Calculated properties

Compound; Symmetry; System; Method; Remark; Result
diamond cubic Si; Fd-3m; interstitial Pt; DD-RSH-CAM; this charge state isn't settled; "distance between Pt and its nearest neighbor Si in the +2 charge state 2.37 Å; distance between Pt and its nearest neighbor Si in the +1 charge state 2.39 Å"
GeSi3; P-4m2; Pt at the Si position (Pt_Si), at the 1c lattice site of an ordered alloy, surrounded by 4 silicon atoms averaging 2.36 Å from the site; DD-RSH-CAM; -; "distance between Pt and its nearest neighbor Si in the +1 charge state 2.34 Å; displacement of Pt from the lattice site in charge state +1 0.06 Å; distance between Pt and its nearest neighbor Si in the 0 charge state 2.32 Å; displacement of Pt from the lattice site in charge state 0 0.21 Å; distance between Pt and its nearest neighbor Si in the -1 charge state 2.31 Å; displacement of Pt from the lattice site in charge state -1 0.17 Å"